Computed values

[r2SCAN] Ba₂PdF₆ in #64, neutral F monovacancy, Wyckoff position 16g (0.08, 0.16, 0.84), F-rich limit: formation energy = 4.14 eV
[r²SCAN with HSE06 band edges] Li₃Zn₂SbO₆ in #12, antisite Sb on the Zn sublattice (remark: further charges may be stable): FWHM at room temperature of the luminescence from hole capture by a centre of charge +1 = 0.73 eV
[HSE06] normal spinel Mg₂TiO₄, Ti interstitial: E(4+/3+) - E_VBM = 2.87 eV, E_CBM - E(4+/3+) = 3.43 eV, E(3+/2+) - E_VBM = 2.93 eV, E_CBM - E(3+/2+) = 3.37 eV, E(2+/+) - E_VBM = 4.57 eV, E_CBM - E(2+/+) = 1.73 eV
[r²SCAN with HSE06 band edges] Sr₂AlNbO₆ in #225, H at an interstitial site: FWHM at room temperature of the luminescence from hole capture by a centre of charge 0 = 0.68 eV
[HSE06] Zn4P6N12Se in I-43m, (100) surface, ending in half a plane of P over 2 Zn, from the bulk band edges: EA = 1.38 eV
[r2SCAN] SrMg₄Ge₂ in #136, (1 0 0) surface plane, terminated by a half-occupied layer of Sr, with Mg beneath: mean in-plane tensile surface stress = 0.3 N/m
[r²SCAN with HSE06 band edges] CaGeO3 in P-1, Ge on Ca's site, site 2i at 0.07 0.43 0.17 (remark: further charges may be stable): zero-phonon line for hole capture in charge state 0 = 2.82 eV, lattice relaxation energy for hole capture by the 0 charge state = 1.30 eV, mean phonon energy of the q → q + 1 hole-capture transition with q = 0 = 54 meV, HR factor S, lower limit (h⁺ capture, charge state 0) = 24.3, classical energy barrier for hole capture by multiphonon emission at charge 0 = 0.44 eV, emission maximum assuming radiative hole capture by a center of charge 0 = 1.51 eV
[r2SCAN] SrPdIn in #62, (0 0 1) surface plane, Sr-terminated, with Pd beneath: outward shift δz of outer Sr atoms with respect to mid-slab = 0.07 Å